Simulation summary

PBE0-D3(BJ)//ωB97X-D3(BJ) predicts that a ligand-exchange intermediate for PtF<sub>6</sub>(g) + SiH<sub>2</sub>I<sub>2</sub>(g) → PtF<sub>5</sub>I(g) + SiH<sub>2</sub>FI(g) (triplet, whose only reacting bonds are the old Pt-F and the new Si-F) (remark: not checked against measurements; strong spin-orbit coupling is left out) has a ΔH(298 K) relative to separated reactants of -261.3 kJ/mol.